Computed values

Compound & Space group & System & Functional & Remark & Result & experiment \\
\hline
CsKAgNbS4 & Fdd2 & - & r2SCAN+rVV10 & - & crystallographic density D$_{x}$ 3.51 g/cm3; E$_{coh}$ 4.16 eV per atom & - \\
RhAsSe & P2$_{1}$ & - & r2SCAN+rVV10 & - & net spin moment 0.00 μB per atom & - \\
MgV3O6 & P1 & - & r2SCAN+U & - & bulk modulus K 103 GPa & - \\
PdBe & Pnma & - & r2SCAN with the RPA's correction & - & RPA-corrected average energy of a set of vacancies 1.57 eV & - \\
Mg$_{7}$Mn$_{8}$Sc$_{4}$O$_{21}$ & C2/m & ion: Cu, by: interstitial, directions: 1 & HSE06 (on a learned potential's structures, which DFT didn't relax again where its forces were small, with any size correction from that potential's own relaxations, and in HSE06's lattice) & - & HSE06 migration barrier of interstitial Cu along the lowest-energy path 3.33 eV & - \\
Ta3ZnSi5 & C2 & - & DFT-LDA & - & ΔE$_{f}$ -0.44 eV per atom & - \\
Y$_{3}$Ga$_{3}$Mo$_{2}$O$_{12}$ & Ia-3d & - & DFT (r2SCAN) & - & bulk modulus K 170 GPa & - \\
Cs$_{2}$SnF$_{4}$ & Pmmn & - & DFT (r2SCAN) & - & shear modulus 3 GPa; modulus of elasticity 9 GPa & - \\
Si$_{2}$OTeF$_{4}$ & Cmcm & - & G0W0 from r2SCAN (with r2SCAN's spin-orbit coupling added) & - & theoretical min. direct gap (G0W0, incl. SOC) 6.34 eV; theoretical E$_{g}$,dir − E$_{g}$ (G0W0+SOC) 0.00 eV & - \\
LiCu$_{3}$Si(001) slab & Cmcm & - & DFT (r2SCAN) & on (001), nearest to Cu and Li & dissociation barrier of adsorbed NH$_{3}$ (r2SCAN) 1.42 eV; kinetic barrier to dissociative adsorption of NH$_{3}$ gas with the r2SCAN meta-GGA 0.68 eV; final-state energy for NH$_{3}$ dissociation onto adjacent sites (r2SCAN) -0.16 eV; NH$_{3}$ dissociation TS energy (r2SCAN) 0.68 eV & - \\
LiMnO$_{2}$ (lithium manganese(III) oxide) & I4$_{1}$/a & - & r2SCAN+U & - & bulk modulus K 116 GPa & - \\
KSrMg2Sn2 & P4/nmm & - & r2SCAN+rVV10 & - & surface energy weighted by Wulff facet area fractions 0.40 J/m^2; surface area fraction of the dominant form on the equilibrium crystal shape 62 %; flatness of the minimum-surface-energy crystal shape 3.17; elongation of the equilibrium crystal shape 1; sphericity of the Wulff shape 0.73; 5 nm particle formation energy -0.362 eV per atom & - \\
Eu$_{2}$B$_{2}$O$_{5}$ & P-1 & - & r2SCAN, with faces that a learned potential relaxed and DFT didn't & - & formation energy of a 5 nm nanoparticle from MLIP-relaxed slabs (no DFT relaxation) -2.878 eV per atom & - \\
CuHgTeBr & Pmma & H$_{\mathrm{i}}$ center & the study of a defect (r2SCAN, against HSE06's band edges) & - & formation energy of the defect with the Fermi level at mid-gap, under growth conditions that favour it 1.22 eV & - \\
Ta$_{6}$CN$_{2}$(11-22) slab & P-31m & - & DFT (PBEsol) & - & surface energy 3.40 J/m^2 & - \\
BaCaBe4N4 & P4/nbm & - & hybrid DFT (HSE06) & - & theoretical bandgap 2.70 eV & - \\
CuSbF$_{6}$ (copper(I) hexafluoroantimonate) & R-3 & - & DFT (r2SCAN) & - & bulk modulus K 10 GPa & - \\
W$_{2}$SeS$_{3}$ & Cmce & - & hybrid DFT (HSE06) & - & theoretical smallest direct gap 2.09 eV; theoretical band gap in the presence of spin-orbit coupling 1.66 eV & - \\
Rb$_{2}$SiO$_{3}$ (rubidium metasilicate) & Cmce & - & hybrid DFT (HSE06) & - & net spin moment 0.00 μB per atom & - \\
MnSi$_{2}$(P$_{2}$O$_{7}$)$_{3}$ & P2$_{1}$/c & - & r2SCAN+U & - & volume 10.9 A^3/atom & - \\
Be$_{4}$BO$_{4}$N & R3m & Li$_{\mathrm{Be}}$ center & the study of a defect (r2SCAN, against HSE06's band edges, with one trapped carrier's self-interaction removed) & - & formation energy of the defect with the Fermi level at mid-gap, under growth conditions that favour it -0.66 eV & - \\
Ag2HgSnSe3S & Cm & - & r2SCAN+rVV10 & - & net spin moment 0.00 μB per atom & - \\
Ca2HfTiO6 & R3 & - & DD-r2SCANH with spin-orbit coupling & - & theoretical bandgap 5.74 eV & - \\
Pb8Ti15TcO39N & Cm & - & r2SCANh & - & theoretical bandgap 2.16 eV & - \\
Mg2SiO4 & Fd-3m & - & DD-r2SCANH & - & theoretical bandgap 9.23 eV & Mg2SiO4 (forsterite, olivine, Pnma): band gap = 8.8 eV (approximate) \\
RbBaTa$_{2}$Nb$_{3}$O$_{9}$ & P4mm & - & DFT (r2SCAN) & - & bulk modulus K 203 GPa & - \\
CuInSiSe$_{4}$ & I-4 & - & r2SCAN+rVV10 & - & net spin moment 0.00 μB per atom & - \\
Ba$_{24}$IrO(BO$_{2}$)(BO$_{3}$)$_{7}$P$_{7}$(20-1) slab & Cm & - & DFT (r2SCAN) & may be polar & surface energy 0.61 J/m^2 & - \\
Zr$_{6}$C$_{5}$O & C2/m & - & DFT (r2SCAN) & - & bulk modulus K 228 GPa & - \\
B$_{4}$As$_{3}$P & P6$_{3}$mc & - & the study of doping limits (r2SCAN+rVV10, against HSE06's band edges) & - & p-type Fermi-level pinning energy above the valence-band maximum -1.26 eV; n-type doping limit below the CBM -0.11 eV & - \\
Bi2O3 & Pa-3 & no spin & DFT (r2SCAN) & - & ΔE$_{f}$ -1.25 eV per atom & Bi2O3 (P21/c): formation enthalpy = -573.9 kJ/mol \\
Tl$_{2}$Sr$_{3}$Mn$_{4}$O$_{12}$ & C2/m & - & DFT (r2SCAN) & - & volume 14.0 A^3/atom & - \\